Computed values

Crystal  Symmetry  Functional  Result
Rb3NaFe2Cl8  C2/m  r2SCAN+U+rVV10  electrons per atom (filled shells, Rb 4p) 6.0; band centre from the valence band top (filled shells, Rb 4p) -10.01 eV; electrons per atom (filled shells, Fe 3d) 6.2; band centre from the valence band top (filled shells, Fe 3d) -3.60 eV; electrons per atom (filled shells, Cl 3p) 5.7; band centre from the valence band top (filled shells, Cl 3p) -2.57 eV
Ge<sub>2</sub>Na<sub>3</sub>PaTe<sub>6</sub>  C2/m  r2SCAN+rVV10  hole mass (at 2° from a) 0.42 m_e; hole mass (along b) 0.58 m_e; hole mass (at 2° from the normal to the ab plane) 2.3 m_e
Ni<sub>4</sub>Ti<sub>3</sub>Zn<sub>2</sub>  P-3m1  r²SCAN  field gradient Vzz (Zn) -1.08 ×10²¹ V/m²; field gradient's asymmetry (Zn) 0.00; quadrupole coupling size (Zn) 3.17 MHz; highest NQR line (Zn) 0.951 MHz
Nb<sub>5</sub>RhW<sub>4</sub>  P4/mmm  r²SCAN  shear modulus 72.5 GPa; Young's modulus 198 GPa; Poisson ratio 0.36; density 13 g/cm³; hydrostatic bulk modulus 240 GPa; universal anisotropy index 0.44